Simulation summary

1. WF6 adsorbed on GaN(0001), with OH on three in four of the top Ga atoms and H2O on the rest, coverage 0.95 per nm², intact: ωB97M-V//r2SCAN+rVV10 (remark: not checked against measurements; the slab has an unscreened polarization field; the surface is metastable, as it has a lower form; a bond of the surface opens) adsorption energy (negative if bound) -1.61 eV
2. CoI2 on the (0001) surface of cobalt: r2SCAN+rVV10//rev-vdW-DF2 (remark: the same calculation in rev-vdW-DF2 missed its lab check) adsorption energy E_ads (negative = bound) -4.14 eV, formation energy E_f with respect to solid cobalt and gaseous HI and H2 -3.63 eV